| compound | symmetry | system | theory | work function φ [eV] |
|---|---|---|---|---|
| In₇Pt₂La | I4/mmm | (0 0 1)-oriented surface, outermost layer LaIn, subsurface 2 In | DFT (r2SCAN) | 2.79 |
| RhZn5 | Immm | (011) surface, ending in half a plane of Zn over Zn and Zn | DFT (r2SCAN) | 4.29 |
| Ga₄CuNiSc₂ | Amm2 | (1 0 0)-oriented surface, outermost layer ScCu, subsurface Ga | DFT (r2SCAN) | 3.29 |
| Ir₂Sm₃Si₂ | Cmcm | (0 0 1)-oriented surface, outermost layer SmIr, subsurface Sm | DFT (r2SCAN) | 3.31 |
| CuMoTi | P4/nmm | (1 0 1)-oriented surface, outermost layer MoCu, subsurface Ti | DFT (r2SCAN) | 4.21 |
| o-Fe₃B | - | (0 1 0)-oriented surface, outermost layer Fe, subsurface FeB | DFT (r2SCAN) | 3.66 |
| Ir₄Sc₅Si₁₀ | P4/mbm | (1 1 0)-oriented surface, outermost layer a half-occupied layer of Sc, subsurface 2 Si | DFT (r2SCAN) | 3.81 |
| Cr₅Si₃B | P6₃/mcm | (0001)-oriented surface, outermost layer CrB (out of Cr₂B), subsurface Cr₃Si₃ | DFT (r2SCAN) | 3.82 |
| Laves phase Fe₃U₂Ge | P6₃/mmc | (10-10)-oriented surface, outermost layer a half-occupied layer of Ge, subsurface 2 Fe | DFT (r2SCAN) | 4.39 |
| Ru₂Mg₃ | P4₁32 | (1 0 0)-oriented surface, outermost layer Mg, subsurface Ru | DFT (r2SCAN) | 3.84 |
| AlZnIr₂Ni₂Ti₂ | P-4m2 | (0 0 1)-oriented surface, outermost layer TiZn, subsurface NiIr | DFT (r2SCAN) | 3.99 |
| Zr₄SbAsP₂ | P-6m2 | (10-10)-oriented surface, outermost layer As (out of Zr₂As), subsurface 2 Zr (out of Zr₂Sb) and 2 P | DFT (r2SCAN) | 4.04 |
| Zn₈Ca₃ | Immm | (0 0 1)-oriented surface, outermost layer Zn, subsurface Zn and Ca | DFT (r2SCAN) | 3.85 |
| Mo₂As₃ | C2/m | (0 0 1)-oriented surface, outermost layer MoAs, subsurface As | DFT (r2SCAN) | 4.61 |
| BaSr15 | P4/mmm | (100) surface, ending in 8 Sr over BaSr7 | DFT (r2SCAN) | 2.56 |
| V₄CP₂ | P-62m | (0001)-oriented surface, outermost layer V₆C₃P, subsurface V₆P₅ | DFT (r2SCAN) | 3.92 |
| Al₄Ti₃C₆ | R-3m | (10-14)-oriented surface, outermost layer a half-occupied layer of Ti, subsurface Al and 2 C | DFT (r2SCAN) | 4.05 |
| C36 Laves phase Zn₂Hf | - | (10-10)-oriented surface, outermost layer 2 Zn, subsurface Hf₂Zn₃ | DFT (r2SCAN) | 4.18 |
| SnZnLa | P6₃/mmc | (10-10)-oriented surface, outermost layer 0.5 La (out of 2 La), subsurface Zn (out of ZnSn), Sn (out of ZnSn), 1.5 La (out of 2 La) and ZnSn | DFT (r2SCAN) | 2.69 |
| Mn₅Ge₂ | Ibam | (0 2 1)-oriented surface, outermost layer Mn, subsurface Mn and MnGe₂ | DFT (r2SCAN) | 4.39 |
| khatyrkite (Al₂Cu) | - | (1 1 0)-oriented surface, outermost layer Al, subsurface 2 Cu | DFT (r2SCAN) | 4.38 |
| Pd₂UGe₂ | I4/mmm | (0 0 1)-oriented surface, outermost layer Ge, subsurface 2 Pd | DFT (r2SCAN) | 4.40 |
| Bi₂Ba | P2₁/m | (0 0 1)-oriented surface, outermost layer Ba, subsurface Bi | r2SCAN+rVV10 | 2.27 |
| NiYGe | Pnma | (0 0 1)-oriented surface, outermost layer a half-occupied layer of Y, subsurface NiGe | DFT (r2SCAN) | 3.63 |